First-principles data

rev-vdW-DF2 gives orthorhombic TiSiTe2 (Pmm2) a lattice constant a of 3.722 Å, a lattice constant b of 3.771 Å, a lattice constant c of 7.113 Å, a density of 5.508 g/cm³, a mean distance to the nearest neighbour of 2.713 Å and a shortest distance from Te to its first shell of neighbours of 2.710 Å.
GGA-PBE gives AuIn (R-3m) (remark: doubtful: it relaxed to a cell whose proportions differ from the given one's by over 8%) a density of states within about 0.2 eV of the Fermi level of 0.342 states/eV per atom.
GGA-PBEsol predicts that orthorhombic Fe6Co5Mn (Pmmm) has a formation energy of 0.01 eV/atom.
HSE06@PBE predicts that spinel ZnAl2S4 has a calculated band gap of 3.41 eV. In experiments on ZnAl2S4 (Fd-3m), the band gap is 3.42 eV (spinel).
r²SCAN predicts that tetragonal NaBiHf2O6 (P4/mmm) (remark: doubtful) has a hole mass (harmonic mean over directions) of 1.645 m_e.
GGA-PBE gives tetragonal EuSrO2 (P4/mmm) a lattice constant a of 3.627 Å, a lattice constant c of 5.142 Å, a density of 6.669 g/cm³ and a mean distance to the nearest neighbour of 2.564 Å.
GGA-PBE gives hexagonal LaAg2Al3 (P6/mmm) a density of states within about 0.2 eV of the Fermi level of 0.299 states/eV per atom, a shear modulus (Hill average) of 50.16 GPa, a Young's modulus (Hill average) of 125.0 GPa, an elastic constant C11 of 141.1 GPa, an elastic constant C12 of 48.06 GPa and an elastic constant C13 of 49.79 GPa.
LDA gives rhombohedral PbTaCSn (R3m) a formation energy of 0.53 eV/atom.
PET-OMat-S (machine-learned potential) predicts that monoclinic Ni3Sn2Sb2 (C2/m) has a lowest optical phonon at the zone centre (negative if imaginary) of 84.80 cm⁻¹.
GGA-PBEsol gives tetragonal Pb2HfZrO6 (P4/mmm) a volume of 14.0 Å³/atom.
PBE+U predicts that orthorhombic GdNi2Ga3 (Cmcm) has a formation energy of -0.53 eV/atom.
r²SCAN predicts that trigonal ScSnGeSbSe5 (P3m1) ((0001)-plane biaxial strain: +1%) has a calculated smallest direct gap of 0.793 eV.
GGA-PBEsol predicts that tetragonal HfZr2TiO8 (I-42m) ((110)-plane biaxial strain: -3%) has a strain normal to the (110) plane of 3.683 %.
PET-OMat-S (machine-learned potential) gives orthorhombic GaSc3N4 (Pmmm) a lowest optical phonon at the zone centre (negative if imaginary) of 60.37 cm⁻¹.
GGA-PBE gives TaSbO5 (I4mm) a lowest optical phonon at the zone centre (negative if imaginary) of -152.0 cm⁻¹.
rev-vdW-DF2 gives trigonal WMoSeSTe2 (P3m1) a calculated smallest direct gap of 0.844 eV.